compound; case; method; remark; result
monoclinic HfO₂(1̄11) hydroxylated to 2.3 bridged and 2.3 terminal OH groups/nm²; "surface O atom (bonded to 2 Hf, and to Ga of the adsorbate; 0.7 Å below the adsorbate-free surface's top heavy atom) beside the adsorbed product of the step O-GaEt2* + H2O → O-GaEt(OH)* + C2H6 (earlier: GaEt3 binds at O-H and loses Et as C2H6), coverage 0.76 per nm²"; r2SCAN ΔSCF on r2SCAN+rVV10 geometries; "its lab check passed, but had no case like this; the product may have lower forms"; "EB(O 1s) (adsorbate-free surface E_vac = 0, calibrated to one experimental line) 535.14 eV; O 1s BE shift from the substrate signal -0.07 eV; initial-state contribution to the substrate-referenced oxygen 1s binding-energy shift -0.38 eV; relaxation contribution to the O 1s chemical shift with respect to the substrate peak 0.31 eV"
surface-hydroxylated (0001) α-Al₂O₃ (areal density of bridging OH = 15.3 nm⁻²); "surface O atom (bonded to H and 2 Al, and to In of the adsorbate; 0.1 Å above the adsorbate-free surface's top heavy atom) beside the adsorbed product of the step O-H* + O-InMe2* → (O)2InMe* + CH4 (earlier: InMe3 binds at O-H and loses Me as CH4), coverage 0.73 per nm²"; HSE06 ΔSCF on r2SCAN+rVV10 geometries; "its lab check passed, but had no case like this; the product may have lower forms"; "EB(O 1s) (adsorbate-free surface E_vac = 0, calibrated to one experimental line) 536.40 eV; O 1s BE shift from the substrate signal 2.25 eV"
hydroxylated monoclinic ZrO₂ (1̄11) facet with 4.5 μ-OH groups per nm²; "surface O atom (bonded to 2 Zr, and to Zr of the adsorbate; 0.4 Å below the adsorbate-free surface's top heavy atom) beside the adsorbed product of the step (O)2Zr(NEtMe)2* + H2O → (O)2Zr(NEtMe)(OH)* + HNEtMe (earlier: Zr(NEtMe)4 binds at O-H and loses NEtMe as HNEtMe, then the grafted group loses NEtMe as HNEtMe to another O-H), coverage 0.75 per nm²"; PBEsol ΔSCF on r2SCAN+rVV10 geometries; "its lab check passed, but had no case like this; the product may have lower forms"; "EB(O 1s) (adsorbate-free surface E_vac = 0, calibrated to one experimental line) 534.42 eV; O 1s BE shift from the substrate signal -0.41 eV"
(101)-oriented α-cristobalite SiO₂ with a single-silanol surface concentration of 4.9 × 10¹⁴ cm⁻²; "O atom (in C10H28GeO2SbSi2; bonded to C and Ge; accepting an H bond from O; one of 2 alike) of the adsorbed product of the step O-Ge(OEt)3* + Sb(SiMe3)3 → O-Ge(OEt)2(Sb(SiMe3)2)* + SiMe3(OEt) (earlier: Ge(OEt)4 binds at O-H and loses OEt as EtOH), coverage 0.61 per nm²"; HSE06 ΔSCF on r2SCAN+rVV10 geometries; "its lab check passed, but had no case like this; the product may have lower forms; less sure, as electrons probably drifted into a level that the hole pulls down"; "EB(O 1s) (adsorbate-free surface E_vac = 0, calibrated to one experimental line) 537.46 eV; O 1s BE shift from the substrate signal -0.49 eV"
Si(100)-(2×1), with one H on each dimer atom; "O atom (in C5H7NiO2; bonded to C and Ni; one of 2 alike) of the adsorbed product of the step Si-H* + Ni(acac)2 → Si-Ni(acac)* + Hacac, coverage 0.85 per nm²"; HSE06 ΔSCF on r2SCAN+rVV10 geometries; "its lab check passed, but had no case like this; the product may have lower forms"; EB(O 1s) (adsorbate-free surface E_vac = 0, calibrated to one experimental line) 535.73 eV
hydroxylated wurtzite ZnO(0001) surface with 5.6 OH per nm² in bridge sites; "surface O atom (bonded to H and Zn; accepting an H bond from O; 0.2 Å above the adsorbate-free surface's top heavy atom) beside the adsorbed product of the step O-H* + SnBr4 → O-SnBr3* + HBr, coverage 0.92 per nm²"; r2SCAN ΔSCF on r2SCAN+rVV10 geometries; "its lab check passed, but had no case like this; the slab has an unscreened polarization field; the slab's own field lowers the top's lines by roughly 0.2 eV against the substrate's; the product may have lower forms"; "EB(O 1s) (adsorbate-free surface E_vac = 0, calibrated to one experimental line) 534.29 eV; O 1s BE shift from the substrate signal 1.02 eV; initial-state contribution to the substrate-referenced oxygen 1s binding-energy shift -0.03 eV"
amorphous InGaZnO4 with 6.9 OH per nm²; "O atom (in ClH2OSi; bonded to H and Si; donating an H bond to O) of the adsorbed product of the step O-SiHCl2* + H2O → O-SiHCl(OH)* + HCl (earlier: SiHCl3 binds at O-H and loses Cl as HCl), coverage 0.86 per nm²"; PBEsol ΔSCF on r2SCAN+rVV10 geometries; "its lab check passed, but had no case like this; one small patch, and a learned potential made the glass; the surface is metastable, as it has a lower form; the product may have lower forms"; "EB(O 1s) (adsorbate-free surface E_vac = 0, calibrated to one experimental line) 536.61 eV; O 1s BE shift from the substrate signal 1.96 eV"